Computed values

At the ωB97M-V/SMD//B3LYP-D4 with no outer waters level, [Co(HO$_{2}$)(H$_{2}$O$_{2}$)(O$_{2}$)(H$_{2}$O)$_{3}$](aq) (octahedral, quintet, ligand bound by 2 O and 1 OH, protonated at O ×2 and coordinated O; ligand, in any protonation state: peroxide) (remark: a ligand is largely a radical, so the oxidation state is only formal) shows a lowest Wiberg bond order from Co to the ligand's O of 0.22, a highest Wiberg bond order from Co to the ligand's O of 0.29, a Wiberg bond order from Co to the ligand's OH of 0.10, a smallest Co–O(water) Wiberg bond index (WBI) of 0.14 and a WBI_max(Co–OH₂) of 0.16.